Crystal, Symmetry, System, Method, Remark, Axial ¹⁹³Ir hyperfine coupling b (A∥ = a + 2b) [MHz]
α-quartz SiO2, P3221, "Ir on Si's site, charge 0, spin 3/2, about C1 symmetry, nucleus: Ir with 4 O at 1.84 to 1.86 Å, part of the defect and with the most spin", PBEsol on HSE06 geometries, "transition-metal guests' couplings missed their lab check; the orbital term is left out, and may be large; the isotropic part lacks core polarization", -2.02